DFT results

When the reaction MoH2Cp2* → MoH2(Cp)* + (Cp)* on Si-terminated tetragonal MoSi2(112) precovered with 3.6 N(CH3)2 per nm² (simulation cell of 1.65 nm² in the surface plane) is calculated with rev-vdW-DF2 (remark: a lower path may have been missed; DFT didn't follow the whole path), the Mo-C distance in the transition state (breaking bond) is 2.29 Å, the magnitude of the transition state's imaginary frequency (rigid slab) is 181 cm-1, the net Bader charge on the adsorbate in the transition state is -0.28 e and the zero-point correction to the forward barrier is -0.08 eV.
We ran rev-vdW-DF2 on the reaction Mo(CH2CHCH2)4* → Mo(CH2CHCH2)3* + CH2CHCH2* on Mo(110) precovered with 11.4 O per nm² (1.75 nm² cell) (remark: the layer has a lower arrangement that the search missed) and found that its Mo-C distance in the transition state (breaking bond) is 3.11 Å, its magnitude of the transition state's imaginary frequency (rigid slab) is 126 cm-1, its net Bader charge on the adsorbate in the transition state is -0.44 e and its zero-point correction to the forward barrier is -0.23 eV.